At the HSE06 level, the Zn(Al)-Zr(Al) associate in w-AlN (charge -1, spin 1/2, about Cs symmetry, nucleus: N with 3 Al at 1.86 to 1.87 Å and 1 Zr at 2.26 Å, 2.26 Å from the atom with the most spin) shows a ¹⁴N HFC principal value Aii (lowest in magnitude) of 0.07 MHz, an intermediate-magnitude principal value of the ¹⁴N hyperfine tensor of -3.97 MHz, a ¹⁴N HFC tensor principal value of greatest magnitude of -4.41 MHz and a core polarisation term of the ¹⁴N isotropic HFCC of -0.46 MHz.